Simulation summary

## conversion of surface-bound CH3CH2I to surface-bound CH3CHI and one H adatom on Mo(110) with acac preadsorbed at an areal density of 2.3 nm⁻², 1.75 nm² cell, acac: acetylacetonate
harmonic transition-state theory on RPBE//rev-vdW-DF2 results
remark: an adsorbed state may be short-lived; the layer has a lower arrangement that the search missed
log10 of the backward rate constant in s⁻¹ (300 °C, per site at unit coverages): 6.8